HSE predicts that Li$_{10}$Au$_{3}$Zn$_{4}$GaAl$_{2}$As$_{10}$ (C2, No. 5) has a theoretical least direct gap of 0.85 eV, a density of 5.62 g/cm³ and an energy above competing phases of 32 meV/atom.
r2SCAN+U predicts that CuRuO2 (P21/m) has a density of 7.18 g/cm³.
r2SCAN+D4 predicts that Bi$_{3}$Te$_{4}$ (R$\bar{3}$m, No. 166) has a formation energy of -0.19 eV per atom.
r²SCAN gives gadolinium orthoaluminate perovskite (121) an ionization energy of 6.63 eV.
Boltzmann equation in r2SCAN gives Rb$_{8}$AuIn$_{11}$ (R$\bar{3}$c, No. 167) a mean width of the phonons, as a share of their frequency, at 300 K by the Boltzmann equation in r2SCAN of 22.00 %.
r2SCAN, on the structure from HSE06 predicts that Zn$_{2}$BeTe$_{3}$ (Cc, No. 9) has an electronic permittivity in r2SCAN of 7.57.
r2SCAN+rVV10 predicts that ordered GeSb$_{0.5}$As$_{1.5}$ (P3m1, No. 156) has a formation energy of -0.01 eV per atom.
r²SCAN gives Ti$_{2}$BO (Cmcm, No. 63) a density of 5.09 g/cm³, an energy above competing phases of 32 meV/atom, a cohesive energy of 6.43 eV/atom and a states at Fermi level of 0.39 per eV per atom.